Computed values

With r2SCAN meta-GGA, we obtain for pyrite-type NiS2 in Pa-3, no. 205 a Weiss temperature θW of -359 K. When it is measured, the Curie-Weiss temperature is -1500 K (pyrite).